{"formula": "Rh4Sc2SnZn", "sg": "R-3m", "case": "Al at the Zn position, 1 in 4", "xc": "N12", "density of states within about 0.4 eV of the Fermi energy [states/eV per atom]": 0.437}